α-cristobalite SiO2(101) slab bearing 4.9 single silanols (≡Si-OH) per square nanometer of surface, band of the antisymmetric C-H stretch of CH3 bonded to O (4 modes per cell) at the reacting site after the step O-Hf(OMe)3* + H2S → O-Hf(OMe)2(SH)* + MeOH (earlier: Hf(OMe)4 monomer binds at O-H and loses OMe as MeOH), 1.6 nm² cell
functional: rev-vdW-DF2
remark: not checked against measurements; the product may have lower forms
IIR per cell (E ⊥ surface): 27 km/mol